DFT results

GGA-PBEsol predicts that Sr2TlInBrCl5 in P1 (remark: doubtful) has an electron effective mass m* of 0.91 m0. TM gives AlHfTaO6 in P4_2nm an electron effective mass m* of 1.01 m0.